Calculated properties

[transition-state theory on ωB97M-V//r2SCAN+rVV10] non-crystalline Si3N4 with 4.3 surface NH2 and 4.3 surface NH per square nanometer, reaction Ru(chd)(CO)3 → RuC9H8O3(NH2)* (in which the surface's Si-N bond parts, with what it took from the surface in brackets; Ru(chd)(CO)3 = tricarbonyl(1,3-cyclohexadiene)ruthenium), 1.16 nm² cell, gas at 10 Pa (remark: r2SCAN+rVV10 missed its lab check on sticking probabilities; its edge-sharing tetrahedra may be unusually reactive; one patch of a glass that a learned potential made; the slab has a lower form; with estimated vibrations): lg(k/s⁻¹) for the reaction starting from the adsorbed state, 250 °C = -6.7
[hybrid DFT (HSE06)] monoclinic Ga2O3, Sr at the Ga position (Sr_Ga), on the 4i site with 6 O neighbours at a mean 2.00 Å (remark: a lower state may be missing; a further charge may be stable; not checked against measurements): lower limit of the stable charge states = -1 e
[r2SCAN on HSE06 geometries] Si, substitutional Al dopant next to a substitutional S dopant (Al_Si–S_Si), charge 0, spin 1/2, about Cs symmetry, nucleus: Si with 4 Si at 2.35 to 2.36 Å, 3.65 Å from the atom with the most spin, mean of 2 alike (remark: the isotropic part lacks core polarization): ²⁹Si isotropic hf coupling (Axx + Ayy + Azz)/3 = -32.3 MHz, ²⁹Si dipolar hyperfine coupling T (A∥ = a_iso + 2T) = -2.03 MHz
[r2SCAN+rVV10 with HSE06 band edges] tungstenite (S2W) (space group P6_3/mmc), Mn interstitial defect (Mn_i) (remark: a lower state may be missing; a charge may not be stable): 0–0 transition energy for hole capture starting from charge state +1 = 0.98 eV, E_rel (h⁺ capture at q = +1) = 0.04 eV, full width at half maximum of the emission band at room temperature for hole capture at charge +1 = 0.10 eV
[r2SCAN+rVV10] (-111)-oriented monoclinic HfO2 after surface hydroxylation (2.3 × 10¹⁴ terminal and 2.3 × 10¹⁴ bridging OH groups/cm²), surface Hf atom (bonded to 6 O, and to Ru of the adsorbate; 1.6 Å below the adsorbate-free surface's top heavy atom) beside the adsorbed product of the step O-H* + Ru(EtCp)(dmpd) → O-Ru(EtCp)* + Hdmpd (dmpd = 2,4-dimethylpentadienyl), coverage 0.76 per nm² (remark: the product may have lower forms): smallest bonded Hf–O distance = 2.00 Å, d_max(Hf–O) = 2.27 Å, surface–adsorbate Hf–Ru bond length = 2.78 Å
[RPBE//rev-vdW-DF2] Si2Ti (111) surface (space group Fddd), outer planes as cut: Si/Ti/Ti/Si at depths of 0.0/0.3/1.3/1.6 Å, axes: 4.8 × 8.3 × 8.5 Å (remark: not checked against measurements): surface energy (at mid-range chemical potentials) = 1.9 J m-2
[LAK + Boltzmann transport with a constant mean free path] B3V2 (space group Cmcm), r2SCAN structure, axes c < a < b (remark: the same calculation in r2SCAN missed its lab check; the mean Hall coefficient's sign depends on the scattering that is assumed): low-field ordinary Hall constant at 295 K for a field applied along the a direction (positive if hole-like) = 0.190 ×10⁻¹⁰ m³/C, ordinary Hall coefficient for B ∥ b and ωcτ ≪ 1 at 295 K (RH < 0 for electrons) = 0.771 ×10⁻¹⁰ m³/C, low-field ordinary Hall coeff. (295 K, B ∥ c, n-type negative) = 1.54 ×10⁻¹⁰ m³/C, orientationally averaged weak-field ordinary Hall coefficient at 295 K = 0.833 ×10⁻¹⁰ m³/C
[DFT (r2SCAN)] Mo (space group Im-3m), substitutional Be dopant (Be_Mo): ΔV_rel, 216-site supercell = -5.2 Å³, shortest defect–Mo distance = 2.73 Å, QTAIM charge of the Be defect atom = 0.71 e
[DFT (r2SCAN)] c-Si (Fd-3m) at a substitutional Al doping level of 2.3×10²⁰ cm⁻³ (atomic fraction 0.463%), periodic array of neutral dopants, at the undoped r2SCAN lattice (remark: not checked against measurements): (E_VBM − EF)_SOC − (E_VBM − EF)_noSOC for the rigid-band pristine host with the same number of holes = 0.015 eV
[HISS] interstitial N2 molecule in 4:1:1 amorphous In-Ga-Zn oxide (ratio In:Ga:Zn), at a site beside a void where it rests at charge 0 as an N2 molecule, with N bonded to no metal, and N bonded to no metal, Fermi level at the conduction band minimum, against N2 gas (remark: a learned potential made the glass; not checked against measurements; without dispersion; one site in one model): energy of formation for charge state 0 = 1.70 eV
[rev-vdW-DF2] interstitial O in the subsurface of Al/Ir-terminated IrAl(110), 2.0 O atoms/nm², most stable site up to 2.15 Å deep: maximum host-atom displacement Δr_max = 0.32 Å, energy penalty for host lattice deformation = 1.57 eV
[PBE0-D3(BJ)//ωB97X-D3(BJ)] reaction C6F12O(g) + e⁻ → (CF3)2CFCO⁺(g) + C2F5(g) + 2e⁻, parent molecule: perfluoro(2-methyl-3-pentanone): thermodynamic threshold (T = 0 K) = 11.62 eV
[r2SCAN+rVV10//rev-vdW-DF2] reaction Mo(N(CH3)2)2(NH3)* → Mo(N(CH3)2)(NH3)* + N(CH3)2* on Mo/N-terminated β-Mo2N(001) (remark: this method puts whole depositions too far uphill): reaction energy with each species adsorbed separately = 0.86 eV
[ωB97M(2) with measured sublimation enthalpies and rev-vdW-DF2's formation energy of the solid] reaction 2 MoOCl4(g) + 7/2 SiH3N(CH3)2(g) → MoSi2(s) + MoO2Cl2(g) + 3/2 SiCl4(g) + 7/2 CH3NCH2(g) + 7 H2(g) (remark: the same calculation in ωB97M-V missed its lab check): heat of reaction at 298 K (ΔH) = -2.15 eV
[DFT (r2SCAN)] amorphous InGaZnO4 of low density (5.53 g/cm³), Ga atom (bonded to 4 O; 2.60 Å from the defect) at interstitial H (charge -1; as a hydroxyl; nearest metals In at 2.5 Å, Ga at 2.5 Å, Ga at 2.6 Å, Zn at 2.6 Å and In at 3.1 Å) (remark: not checked against measurements; a learned potential made the glass; metals trap two of the electrons, and in HSE06 such forms are almost never as stable as charge +1; includes a lasting rearrangement of the glass; without the cell's charged background, about 0.2 eV higher per unit of positive charge; with the core hole its sign may differ): initial-state Ga 1s binding energy relative to the average for gallium in the defect-free film = 0.21 eV, initial-state chemical shift of the Ga 1s XPS binding energy from the same atom's defect-free value = 0.35 eV
[optB88-vdW//rev-vdW-DF2] adlayer of Cp on Si-terminated HfSi(210) (axes b < c < a), 2.14 nm² cell (remark: not checked against measurements): mean energy of formation per adsorbate from CH4(g) and H2(g) at 3.3 per nm² = 4.55 eV, mean energy of formation per adsorbate from CH4(g) and H2(g) at 3.7 per nm² = 4.61 eV
[harmonic transition-state theory on rev-vdW-DF2] the reaction SiH2N(C(CH3)(NCH3))(CH3)* → SiHN(C(CH3)(NCH3))(CH3)* + H* on Sc/Si-terminated ScSi(010) (axes c < a < b) (remark: this method missed its lab check on barriers; the program warned about an electronic state; no saddle, as the path falls straight to the products): log10 of the forward rate coefficient in s⁻¹ at 200 °C = 8.1, log10 of the forward rate coefficient in s⁻¹ at 300 °C = 8.8, log10 of the forward rate coefficient in s⁻¹ at 400 °C = 9.4, 300 °C reverse rate constant per site at unit coverages, log10(k/s⁻¹) = 6.5
[ωB97M-V//ωB97X-D3(BJ)] gas-phase dissociation SbPhCl2⁻ → SbCl2⁻ + Ph (remark: not checked against measurements; a ground state's spin is unsure): ΔE_diss(0 K) = 2.75 eV
[TASK] Si vacancy near the SiO2-covered polar faces of 4H-SiC, 3.8 Å into the 4H-SiC from interface 2, the C face, (000-1), of 4H-SiC against SiO2, at a site bonded to 4 C (remark: one site in one model; the defect moves or rebonds away from this site; the same calculation in HSE06 missed its lab check): disproportionation energy U_eff for 2 D^q → D^(q+1) + D^(q−1), q = +1 = 0.87 eV, disproportionation energy U_eff for 2 D^q → D^(q+1) + D^(q−1), q = 0 = -0.75 eV, disproportionation energy U_eff for 2 D^q → D^(q+1) + D^(q−1), q = -1 = 0.93 eV
[r2SCAN on HSE06 geometries] θ-Al2O3, O vacancy (V_O), charge -1, spin 1/2, on the O site with 3 Al at a mean 1.79 Å, about Cs symmetry, nucleus: O with 4 Al at 1.79 to 2.07 Å, 2.07 Å from the atom with the most spin, mean of 2 alike: ¹⁷O NQCC = -1.09 MHz, site spin magnetisation (Voronoi-cell integration) = 0.031 electrons
[r2SCAN+rVV10] C11b WSi2(110) / one sheet of graphene / C11b WSi2(110) junction, listed from the bottom up, matched at 4:13:4 surface cells, strained by up to 1.2%, each crystal's close-packed rows turned from the last one's by 16° then 16°, taking the sheet's zigzag rows (remark: an idealized interface; a lower structure may exist): interlayer spacing (between the graphene and the upper WSi2) = 3.39 Å, shortest C-Si distance (between the graphene and the upper WSi2) = 3.35 Å, shortest C-W distance (between the graphene and the upper WSi2) = 3.43 Å
[scalar-relativistic r2SCAN] isolated neutral V–Sr diatomic system, lowest electronic state found, spin-unrestricted: mean-square total spin ⟨S²⟩ at a distance of 0.6 Å = 0.76, mean-square total spin ⟨S²⟩ at a distance of 0.7 Å = 0.76, mean-square total spin ⟨S²⟩ at a distance of 0.8 Å = 0.76, mean-square total spin ⟨S²⟩ at a distance of 0.9 Å = 0.76, mean-square total spin ⟨S²⟩ at a distance of 1 Å = 3.76, mean-square total spin ⟨S²⟩ at a distance of 1.1 Å = 3.76
[HSE06 at r2SCAN's lattice] MgO, B at the Mg position next to an O vacancy (B_Mg–V_O), charge +3, Cs symmetry, local vibrational mode: the 3rd highest of 4, mostly of atoms other than the defect's B (remark: its lab check passed, but had no case like this): harmonic vibrational wavenumber = 885 cm-1
[DFT (r2SCAN)] alpha-quartz SiO2 (space group P3221), Mg on Si's site next to S on O's site, charge 0: Bader partial charge q on one oxygen atom lying 3.4 Å from the defect center = -1.62 e, Bader partial charge q on one silicon atom lying 3.4 Å from the defect center = 3.21 e, O Bader charge (mean of 2 atoms, 3.5 Å from defect centre) = -1.62 e, Bader partial charge q on one oxygen atom lying 3.9 Å from the defect center = -1.63 e, Bader partial charge q on one oxygen atom lying 4.1 Å from the defect center = -1.62 e, Bader partial charge q on one oxygen atom lying 4.2 Å from the defect center = -1.61 e
[transition-state theory on r2SCAN+rVV10 with RPBE's prefactor] single aluminum atom on the (0001) face of cobalt (remark: this method missed its lab check on barriers): single-path hopping rate in the most favorable direction at 25 °C = 5.6e+09 s⁻¹, single-path hopping rate in the most favorable direction at 100 °C = 1.8e+10 s⁻¹, single-path hopping rate in the most favorable direction at 250 °C = 7.1e+10 s⁻¹
[r2SCAN-D4//ωB97X-D3(BJ)] the gas-phase dissociative electron attachment e⁻ + SnCl2(py) → SnCl(py) + Cl⁻, py: pyridine (remark: not checked against measurements): thermodynamic threshold (T = 0 K) = 0.45 eV
[PBEsol + defect scattering theory] Cu (space group Fm-3m), substitutional Sb dopant (Sb_Cu): specific residual resistivity (dilute limit) = 4.50 μΩ cm per at.%
[LAK on r2SCAN geometries] non-crystalline In–Ga–Zn oxide with [In]:[Ga]:[Zn] = 1:1:4, Zn atom (bonded to 5 O; 3.52 Å from the defect) at an O vacancy holding one H (charge -1; as H on metal; the missing O was bonded to 4 Zn; nearest metals Zn at 1.5 Å, Zn at 1.7 Å, In at 2.1 Å, Zn at 2.7 Å and Zn at 3.3 Å) (remark: such values missed their lab check; a learned potential made the glass; it may ionize in a larger cell; metals trap two of the electrons, and in HSE06 such forms are almost never as stable as charge +1): nuclear quadrupole coupling constant C_Q of ⁶⁷Zn = -9.1 MHz
[r2SCAN with HSE06 band edges] wurtzite GaN (space group P63mc), Gd on Ga's site, in the growth that favours it most, with chemical potentials relative to the elements of -2.62 eV for Gd and -0.27 eV for Ga (remark: not converged with the cell's size; the guest's 4f shell is frozen; not checked against measurements): formation energy in the 0 charge state with the Fermi level at the valence band maximum = 1.80 eV, E_form (EF at midgap) = 1.80 eV
[r2SCAN-D4//ωB97X-D3(BJ)] electron-attachment-induced cleavage of vapor-phase CF3CHFCF3 into neutral CF3CHCF3 and the atomic fluorine anion, parent molecule: 1,1,1,2,3,3,3-heptafluoropropane (remark: not checked against measurements): thermodynamic threshold (T = 0 K) = 1.17 eV
[B2GP-PLYP-D3(BJ)//ωB97X-D3(BJ)] gas-phase ion-pair formation e⁻ + Sn(OtBu)3 → Sn(OtBu)2⁻ + OtBu⁺ (rearranged) + e⁻ (remark: not checked against measurements): thermodynamic threshold (T = 0 K) = 6.67 eV
[r2SCAN+rVV10] hydroxylated wz-ZnO(0001) with a bridging OH density of 5.6 nm⁻², after 5.5 nm⁻² of the OH were replaced by F, 1.08 nm² cell (remark: the polar slab has an unscreened field): q_F from Bader charge analysis, averaged over added F with 3 Zn in the first coordination shell = -0.78 e, average F-Zn distance for added F with 3 bonded Zn neighbors = 2.141 Å